{"compound": "ZB gallium(III) arsenide", "system": "Ag replacing Ga", "method": "r²SCAN", "remark": "this charge state isn't settled", "distance from the Ag atom to its nearest neighbour, As (charge 0) [Å]": 2.51, "displacement of the Ag atom from the lattice site (charge 0) [Å]": 0.02}
{"compound": "ZB indium(III) arsenide", "system": "interstitial Ag", "method": "DD-RSH-CAM", "distance from the Ag atom to its nearest neighbour, As (charge +1) [Å]": 2.70}